{"formula": "Ca8PbZn7O16", "sg": "Cm", "xc": "DFT-r2SCAN", "ε∞ (r2SCAN)": 4.31}